r2SCAN run on Y2PtIn in P4/mmm, (110) surface, 12.5 Å film finished: density of electronic states g(E) within roughly 0.2 eV on either side of the Fermi level = 0.669 states/eV per atom